Computed values

r²SCAN run on InN [P63mc], basal 90° Shockley partial, Burgers vector 1/3⟨1-100⟩, line along ⟨11-20⟩, glide plane (0001), core structure: glide set, with the double-period reconstruction, dipole array with cores 17 Å apart (remark: not checked against measurements; the cell has little or no gap, so it may not be converged) finished: d_min(In-N) at the N core = 2.11 Å, maximum In–N bond length at the N core = 2.43 Å, length of the shortest nitrogen-nitrogen bond at the N core = 1.52 Å, largest N–N bond distance at the N core = 1.54 Å
r²SCAN-D4//ωB97X-D3(BJ) run on gas-phase dissociative ionization e⁻ + AlCl(NHtBu) → Al(NHtBu)⁺ + Cl + 2 e⁻ (remark: not checked against measurements) finished: thermodynamic threshold (T = 0 K) = 11.18 eV
HISS run on hydrogen interstitial in low-density a-InGaZnO4 with a density of 5.24 g cm⁻³, 168-atom sample no. 2, Fermi level at the conduction band minimum, against ½H2 (remark: a learned potential made the glass; the activation energy is too high, to judge by measurements) finished: E_f + E_m (lowest formation energy, long-range migration barrier), q = +1 = 0.77 eV
B2GP-PLYP-D3(BJ)//ωB97X-D3(BJ) run on the gas-phase dissociative electron attachment e⁻ + SbCl5 → SbCl4 + Cl⁻ (remark: not checked against measurements) finished: thermodynamic threshold (T = 0 K) = -1.15 eV
r²SCAN ΔSCF on r²SCAN+rVV10 geometries run on bare, unpassivated (110) RuAl, surface Al atom (bonded to 6 Ru and 3 Al, and to 2 C and W of the adsorbate; 0.1 Å below the adsorbate-free surface's top heavy atom) beside intact adsorbed W(CO)6, coverage 1.00 per nm² (remark: its lab check passed, but had no case like this; at best metastable, as a reacted form is lower) finished: aluminum 2p3/2 core-electron binding energy shift (ΔCEBE) from the same level in the substrate = 0.82 eV, Al 2p3/2 core-level shift excluding final-state screening, relative to the same line of the substrate = 0.82 eV, relaxation contribution to the Al 2p3/2 chemical shift with respect to the substrate peak = 0.00 eV
rev-vdW-DF2 on r²SCAN+rVV10 geometries run on silicon-rich hydrogenated amorphous silicon nitride (SiN:H) with 13% H (modelled as Si52N56H16), reaction Si-H + HF → Si-F + H2 of one molecule with one Si-H bond, mean over 3 typical bonds (remark: barely checked against measurements; the glass is a bond-switching model; probably about 0.2 eV too low, to judge by coupled cluster on molecules) finished: saddle-point energy (isolated molecule + pristine glass taken as zero) = 1.19 eV, energy barrier relative to the most stable pre-reaction complex at the bond = 1.47 eV
rev-vdW-DF2 run on amorphous SiO2 with 4.1 OH/nm², band of the wag of SiH2 bonded to I and O (one mode per cell) at the reacting site after the step O-H* + SiH2I2 → O-SiH2I* + HI, 1.5 nm² cell (remark: not checked against measurements; one small patch, and a learned potential made the glass; the product may have lower forms) finished: per-cell infrared absorption intensity for light polarized normal to the surface = 1.4 km/mol
DD-r²SCAN run on diamond cubic silicon, Ti interstitial defect (Ti_i), net spin 2 μB at charge +2 and 3 μB at charge +1 (remark: this level is far from its measurements; such values missed their lab check) finished: emission FWHM at 0 K for electron capture in charge state +2 = 0.10 eV
optB88-vdW//rev-vdW-DF2 run on the reaction Al(C2H5)3* → Al(C2H5)2* + C2H5* on Al/Ni-terminated NiAl(110) (remark: the same calculation in rev-vdW-DF2 missed its lab check) finished: activation energy from the adsorbed reactant = 0.27 eV, transition-state energy referenced to the vapor-phase reactant = -0.98 eV
B3LYP-D4/C-PCM run on fourth intermediate in the aqueous cleavage of the Si-N bond of Si(NH2)3-N(CH3)SiH3 (a cluster model of SiCN) by acid hydrolysis with H3O⁺, 3 further explicit waters, etchant at 1 mol/L, associative path; at this point: adduct finished: Si–N(leaving group) distance = 1.802 Å
RPBE//rev-vdW-DF2 run on reaction Ru(hfac)(CO)2* → Ru(hfac)(CO)* + CO* on Ru(0001), hfac: hexafluoroacetylacetonate (remark: this method puts whole depositions too far uphill) finished: surface reaction energy ΔE, each adsorbate in its own cell = -0.24 eV
transition-state theory with Eckart tunneling on ωB97M-V//ωB97X-D3(BJ) run on addition reaction MoO2Br2 + H2O → MoO(OH)2Br2 in the gas phase (remark: not checked against measurements; may be far slower at low pressure) finished: base-10 logarithm of the limiting high-pressure rate constant k_∞ in cm³ molecule⁻¹ s⁻¹ at 100 °C = -24.4, base-10 logarithm of the limiting high-pressure rate constant k_∞ in cm³ molecule⁻¹ s⁻¹ at 200 °C = -22.3, base-10 logarithm of the limiting high-pressure rate constant k_∞ in cm³ molecule⁻¹ s⁻¹ at 300 °C = -20.8, base-10 logarithm of the limiting high-pressure rate constant k_∞ in cm³ molecule⁻¹ s⁻¹ at 400 °C = -19.7
r²SCAN run on tungsten trioxide (WO3) [P2_1/c], Ga on the W site (GaW) (remark: this charge state isn't settled) finished: Ga–O nearest-neighbour bond length for charge +2 = 1.79 Å, displacement of Ga from the lattice site in charge state +2 = 0.78 Å, Ga–O nearest-neighbour bond length for charge +1 = 1.81 Å, displacement of Ga from the lattice site in charge state +1 = 0.66 Å, Ga–O nearest-neighbour bond length for charge 0 = 1.83 Å, displacement of Ga from the lattice site in charge state 0 = 0.56 Å
PBEsol (partly with r²SCAN force constants) + T-matrix and Boltzmann transport run on zinc-blende indium phosphide [F-43m], Sb on the In site (SbIn), neutral (remark: the same calculation in r2SCAN missed its lab check; from a small supercell, whose images affect the defect strongly; the force constants are rough) finished: defect density threshold for 10% suppression of κ_ph at T = 300 K = 5.9e+17 per cm³, defect density threshold for 50% suppression of κ_ph at T = 300 K = 1.9e+19 per cm³
BEEF-vdW on rescaled rev-vdW-DF2 geometries run on Al-terminated Al3Ti(110) with one Al atom in the surface plane replaced by As (remark: the same calculation in rev-vdW-DF2 missed its lab check on pure metals) finished: E_form(As_Al) with respect to AsH3(g) − 3/2 H2(g) and solid Al = -1.61 eV, segregation energy E_seg with respect to the same type of site at a depth of 5.4 Å (negative if this site is favoured) = -0.81 eV
DLPNO-CCSD(T)/CBS//B3LYP-D4 plus ωB97M-V/SMD solvation run on reaction H2O2 + GeH(GeH3)(SiH3)2 → H2O + GeH(GeH3)(SiH3)(OSiH3) in aqueous solution, undissociated molecules at 1 mol/L in pure water, no explicit solvent (remark: checked against only a few measurements) finished: change in Gibbs energy on reaction at 25 °C = -418.0 kJ mol⁻¹
HSE run on 4H-SiC/SiO2 heterostructure formed on the polar faces (model no. 4), C atom (bonded to 1 C at 1.53 Å and 3 Si at 1.90 to 1.93 Å; 1.2 Å from the defect's centre; 1.3 Å into the 4H-SiC from the interface at the Si face (0001) of 4H-SiC) at a regular C-C bond with added H (charge 0; spin moment 1 μB; 1.0 Å into the 4H-SiC from the interface at the Si face (0001) of 4H-SiC) in a stack (remark: one small model of the interface; the passivant doesn't stay bonded at the defect; the named bond stays whole, and another breaks) finished: IAO-derived net atomic charge q(C) in the ground state = -0.79 e
r²SCAN ΔSCF on r²SCAN+rVV10 geometries run on gaseous tris(dimethylamino)arsine (As(NMe2)3), As atom (bonded to 3 N), isolated molecule (remark: its lab check passed, but lacked some of these elements; its calibration, in a metal, may not carry over) finished: vacuum-referenced As 3d5/2 core-level binding energy calibrated against one experimental peak = 48.11 eV
HSE06 (relaxed in HSE06) run on nitrogen incorporated in place of oxygen in an amorphous oxide of In, Ga and Zn in the atomic ratio 1:3:2, at an O site originally bonded to Ga at 1.86 Å, Ga at 1.89 Å, In at 2.19 Å, Fermi level at the conduction band minimum, against ½N2 and ½O2 (remark: a learned potential made the glass; not checked against measurements, and a related check on crystals missed; one site in one model; includes a lasting rearrangement of the glass) finished: defect formation energy E^f[X^q] for q = +1 = 5.92 eV
scalar-relativistic r²SCAN run on boron–palladium neutral-atom pair in isolation, lowest electronic state found, positive if the Pd end is positive finished: μ(R = 0.4 Å) = -1.10 D, μ(R = 0.45 Å) = -1.50 D, μ(R = 0.5 Å) = -1.79 D, μ(R = 0.6 Å) = -2.42 D, μ(R = 0.7 Å) = -3.53 D, μ(R = 0.8 Å) = -0.63 D
rev-vdW-DF2 run on molecularly adsorbed H(acac) on Rh(211), Hacac: acetylacetone (enol) finished: zero-point energy change on adsorption (ΔZPE) = 0 eV, net QTAIM charge on the adsorbate = -0.24 e, work function shift on adsorption at 1 adsorbate per 1.07 nm² = -0.53 eV, maximum harmonic vibrational wavenumber of the adsorbate = 3051 cm^-1
HSE06 on r²SCAN geometries run on In-site-doped InAs (F-43m) with 6.6×10²⁰ Be atoms per cm³ (3.7% of that sublattice), periodic array of neutral dopants, at the undoped r2SCAN+rVV10 lattice, no spin-orbit coupling (remark: not checked against measurements) finished: zone-folding-corrected Fermi velocity ratio v_F(doped)/v_F(undoped band) = 0.98, Bloch character of the unfolded band at the Fermi energy = 98 %, Be contribution to the band at the Fermi level = 0.5 %, Fermi-surface band character from the original atom on the dopant site, before substitution = 1.0 %
RPBE//r²SCAN+rVV10 run on Mo(110) with its terrace covered by 3.6 F per nm², etch step *MoF2 + *F → MoF3(g) (the Mo is an adatom, and takes F from the terrace), 1.12 nm² cell (remark: not checked against measurements) finished: ΔE‡ = 0.83 eV
HSE06 on r²SCAN geometries run on amorphous mixed oxide of indium, gallium and zinc in the atomic proportions 3:1:1, Zn atom (bonded to 4 O; 3.62 Å from the defect) at an O vacancy (charge +2; the missing O was bonded to 3 In and 1 Ga; nearest metals Ga at 2.1 Å, In at 2.5 Å, In at 2.5 Å, In at 2.7 Å and In at 3.3 Å) (remark: such values missed their lab check; a learned potential made the glass) finished: ⁶⁷Zn quadrupole coupling constant (C_Q) = 31.8 MHz